Co2CrV3(PO4)6 [P1] was studied in r²SCAN+U, where its bulk/shear modulus ratio equals 2.99, its longitudinal sound velocity equals 7.93 km/s, its transverse speed of sound equals 3.81 km/s, its average speed of sound equals 4.29 km/s, its θ_Debye equals 560 K and its glass limit of κ_lat equals 1.7 W/m·K. YScCo2Al [Imm2] was studied in DFT (r2SCAN) (remark: metallic, and in good metals electrons carry most of the heat), where its bulk/shear modulus ratio equals 2.74, its longitudinal sound velocity equals 5.13 km/s, its transverse speed of sound equals 2.54 km/s, its average speed of sound equals 2.85 km/s, its θ_Debye equals 328 K and its glass limit of κ_lat equals 0.85 W/m·K.